Simulation summary

At the GGA-PBEsol level, TiPtAu (space group I4mm, No. 107) shows an elastic constant C13 of 151.0 GPa, an elastic constant C33 of 309.2 GPa, an elastic constant C44 of 86.36 GPa and a Poisson's ratio (Hill average) of 0.364. At the GGA-PBEsol level, CoPt4 (space group R-3m, No. 166) shows an elastic constant C13 of 184.5 GPa, an elastic constant C33 of 407.4 GPa, an elastic constant C44 of 58.38 GPa, a largest spin moment on one atom of 1.976 μB, a Poisson's ratio (Hill average) of 0.352 and a longitudinal speed of sound in a polycrystal of 4.487 km/s. At the GGA-PBEsol level, SrBeSbH (space group P3m1, No. 156) shows an elastic constant C13 of 24.68 GPa, an elastic constant C33 of 79.00 GPa, an elastic constant C44 of 42.72 GPa, a Poisson's ratio (Hill average) of 0.183, a longitudinal speed of sound in a polycrystal of 4.716 km/s and a transverse speed of sound in a polycrystal of 2.938 km/s. At the GGA-PBEsol level, YMnFeSi2 (space group I-4m2, No. 119) shows an elastic constant C13 of 105.3 GPa, an elastic constant C33 of 234.7 GPa, an elastic constant C44 of 94.69 GPa, a largest spin moment on one atom of 2.069 μB, a Poisson's ratio (Hill average) of 0.268 and a longitudinal speed of sound in a polycrystal of 6.752 km/s. According to GGA-PBEsol, Rh2ZnGe (space group P4/mmm, No. 123) has an elastic constant C13 of 167.0 GPa, an elastic constant C33 of 261.1 GPa, an elastic constant C44 of 58.61 GPa, a Poisson's ratio (Hill average) of 0.373, a longitudinal speed of sound in a polycrystal of 5.135 km/s and a transverse speed of sound in a polycrystal of 2.309 km/s. At the GGA-PBEsol level, FeCuAl (space group P4/nmm) shows an elastic constant C13 of 129.7 GPa, an elastic constant C33 of 217.5 GPa, an elastic constant C44 of 118.0 GPa, a largest spin moment on one atom of 1.947 μB and a Poisson's ratio (Hill average) of 0.297. At the BEEF-vdW level, SrAu2P (space group I-4m2) shows an elastic constant C13 of 34.06 GPa, an elastic constant C33 of 103.3 GPa, an elastic constant C44 of 0.81 GPa and a Poisson's ratio (Hill average) of 0.413. According to GGA-PBEsol, Mn4RhCo3 (space group I4/mmm, No. 139) has an elastic constant C13 of 173.6 GPa, an elastic constant C33 of 312.5 GPa, an elastic constant C44 of 139.6 GPa, a largest spin moment on one atom of 2.890 μB, a Poisson's ratio (Hill average) of 0.292 and a longitudinal speed of sound in a polycrystal of 6.377 km/s. At the GGA-PBEsol level, Cr5Ir (space group P4/mmm, No. 123) shows an elastic constant C13 of 206.1 GPa, an elastic constant C33 of 420.6 GPa, an elastic constant C44 of 129.5 GPa, a largest spin moment on one atom of 0.263 μB, a Poisson's ratio (Hill average) of 0.296 and a longitudinal speed of sound in a polycrystal of 6.488 km/s. At the GGA-PBEsol level, CsRbY2Se4 (space group P-6m2, No. 187) shows an elastic constant C13 of 22.65 GPa, an elastic constant C33 of 72.77 GPa, an elastic constant C44 of 23.73 GPa, a Poisson's ratio (Hill average) of 0.249, a longitudinal speed of sound in a polycrystal of 3.782 km/s and a transverse speed of sound in a polycrystal of 2.185 km/s. According to GGA-PBEsol, FeCo5Zn2 (space group I4/mmm, No. 139) has an elastic constant C13 of 180.7 GPa, an elastic constant C33 of 215.6 GPa, an elastic constant C44 of 141.6 GPa, a largest spin moment on one atom of 2.627 μB, a Poisson's ratio (Hill average) of 0.339 and a longitudinal speed of sound in a polycrystal of 5.653 km/s. At the GGA-PBEsol level, InAl3As3Sb (space group R3m, No. 160) shows an elastic constant C13 of 34.21 GPa, an elastic constant C33 of 120.5 GPa, an elastic constant C44 of 28.33 GPa, a Poisson's ratio (Hill average) of 0.277, a Vickers hardness (empirical estimate) of 4.896 GPa and a longitudinal speed of sound in a polycrystal of 4.908 km/s. According to GGA-PBEsol, WMoSi2 (space group P4mm) has an elastic constant C13 of 172.4 GPa, an elastic constant C33 of 425.7 GPa, an elastic constant C44 of 209.0 GPa, a Poisson's ratio (Hill average) of 0.228, a longitudinal speed of sound in a polycrystal of 6.775 km/s and a transverse speed of sound in a polycrystal of 4.022 km/s. According to GGA-PBEsol, NbRh2Al (space group P4/mmm, No. 123) has an elastic constant C13 of 171.7 GPa, an elastic constant C33 of 346.7 GPa, an elastic constant C44 of 133.7 GPa, a Poisson's ratio (Hill average) of 0.287, a longitudinal speed of sound in a polycrystal of 6.336 km/s and a transverse speed of sound in a polycrystal of 3.462 km/s. According to GGA-PBEsol, TiTaIr2 (space group P4/mmm, No. 123) has an elastic constant C13 of 219.9 GPa, an elastic constant C33 of 407.0 GPa, an elastic constant C44 of 118.1 GPa, a Poisson's ratio (Hill average) of 0.327, a longitudinal speed of sound in a polycrystal of 4.996 km/s and a transverse speed of sound in a polycrystal of 2.534 km/s. At the GGA-PBEsol level, Co2Pt2Ni3 (space group R-3m, No. 166) shows an elastic constant C13 of 138.3 GPa, an elastic constant C33 of 413.3 GPa, an elastic constant C44 of 95.03 GPa, a largest spin moment on one atom of 1.814 μB and a Poisson's ratio (Hill average) of 0.297. According to GGA-PBEsol, RuCu4Ni4 (space group I4/mmm, No. 139) has an elastic constant C13 of 174.7 GPa, an elastic constant C33 of 263.0 GPa, an elastic constant C44 of 115.8 GPa, a highest zone-centre vibration of the computed cell of 256.5 cm⁻¹, a largest spin moment on one atom of 1.202 μB and an energy of mixing from RuNi8 and RuCu8 in the I4/mmm structure of 47.15 meV/atom. At the GGA-PBEsol level, Cr5Al (space group P4/mmm, No. 123) (remark: doubtful) shows an elastic constant C13 of 109.6 GPa, an elastic constant C33 of 326.4 GPa, an elastic constant C44 of 113.1 GPa, a largest spin moment on one atom of 1.416 μB, a Poisson's ratio (Hill average) of 0.234 and a longitudinal speed of sound in a polycrystal of 7.207 km/s. According to GGA-PBEsol, MgCd4ZnTe6 (space group P3m1, No. 156) has an elastic constant C13 of 27.62 GPa, an elastic constant C33 of 73.25 GPa, an elastic constant C44 of 11.69 GPa and a Poisson's ratio (Hill average) of 0.347. At the r²SCAN+rVV10 level, Mn2SSe2 (space group R-3m, No. 166) shows an elastic constant C13 of 23.57 GPa, an elastic constant C33 of 41.97 GPa, an elastic constant C44 of 12.96 GPa, a largest spin moment on one atom of 4.020 μB, an orbital moment of the most magnetic element of 0.013 μB and a Poisson's ratio (Hill average) of 0.284. At the GGA-PBEsol level, Ba2MgS2I2 (space group I4/mmm, No. 139) shows an elastic constant C13 of 17.82 GPa, an elastic constant C33 of 54.00 GPa, an elastic constant C44 of 13.18 GPa, a Poisson's ratio (Hill average) of 0.269, a longitudinal speed of sound in a polycrystal of 3.599 km/s and a transverse speed of sound in a polycrystal of 2.025 km/s. At the GGA-PBEsol level, Ti2PtAl3 (space group P63/mmc, No. 194) shows an elastic constant C13 of 93.39 GPa, an elastic constant C33 of 287.5 GPa, an elastic constant C44 of 90.92 GPa, a largest spin moment on one atom of 0.176 μB, a Poisson's ratio (Hill average) of 0.240 and a longitudinal speed of sound in a polycrystal of 6.327 km/s. At the r²SCAN level, Fe2Co3Pd3 (space group P3m1, No. 156) shows an elastic constant C13 of 118.6 GPa, an elastic constant C33 of 337.3 GPa, an elastic constant C44 of 58.67 GPa, a largest spin moment on one atom of 3.177 μB, a Poisson's ratio (Hill average) of 0.352 and a longitudinal speed of sound in a polycrystal of 5.183 km/s. At the r²SCAN level, ScMnSi (space group P4/nmm) shows an elastic constant C13 of 64.64 GPa, an elastic constant C33 of 210.2 GPa, an elastic constant C44 of 77.43 GPa, a largest spin moment on one atom of 2.590 μB, a Poisson's ratio (Hill average) of 0.228 and a longitudinal speed of sound in a polycrystal of 7.069 km/s. According to r²SCAN, GdAgSi (space group P-62m, No. 189) has an elastic constant C13 of 64.89 GPa, an elastic constant C33 of 160.7 GPa, an elastic constant C44 of 68.64 GPa, a largest spin moment on one atom of 7.093 μB, a Poisson's ratio (Hill average) of 0.249 and a longitudinal speed of sound in a polycrystal of 4.535 km/s. At the GGA-PBEsol level, CaCdPH (space group P63mc, No. 186) shows an elastic constant C13 of 33.11 GPa, an elastic constant C33 of 78.29 GPa, an elastic constant C44 of 41.25 GPa, a Poisson's ratio (Hill average) of 0.226, a longitudinal speed of sound in a polycrystal of 5.050 km/s and a transverse speed of sound in a polycrystal of 3.005 km/s.